ordered Hg₀.₁₂₅Zn₀.₈₇₅Se (P3m1) by Stillinger-Weber (force field) (remark: without LO-TO splitting) -> ω_max(Γ) 334 cm-1